DFT results

Crystal	Functional	Ideal work of separation [J/m²]	Shortest interatomic distance across the interface [angstrom]	Interfacial dipole energy [eV]
P4/nmm LaOCl(001) on P-42m AgIn5Se8(001)	r2SCAN+rVV10	0.419	2.85	0.401
SrGd₂O₄ (001) on tetragonal ZrO₂ (100)	r2SCAN+rVV10	2.09	2.09	-0.00241